Computed values

With r2SCAN+rVV10, we obtain for the Cu(111) surface carrying 18.2 adsorbed bromine atoms per nm², with no termination before adsorption (simulation cell with a 0.66 nm² cross-section parallel to the surface) (remark: a lower structure may exist; a rebuilt layer, which a real surface needn't reach; from a provisional projection) an initial mean ICOHP of intact Cu–Cu backbonds, surface Cu later bonded to 2 added Br of -0.83 eV and a mean ICOHP of the intact Cu–Cu back bonds after modification, for surface Cu bonded to 2 added Br of -0.81 eV.